Computed values

| compound | space group | functional | largest spin moment on one atom [μB] |
|---|---|---|---|
| Ti₂SiCrC₄ | P3m1, No. 156 | HSE06 | 2.446 |